Computed values

Task: estimate the HSE06 result for IrAlO4 (space group Pmmm) (Pmmm order with 50% unlike pairs) (remark: doubtful).
Answer: largest atomic spin magnetic moment 0.858 Bohr magnetons

Q: What does vdW-DF give for CrMn2I6 (space group No. 12) (ε_biax = -0.5% in the (001) plane)?
A: The largest atomic spin magnetic moment is 4.483 Bohr magnetons.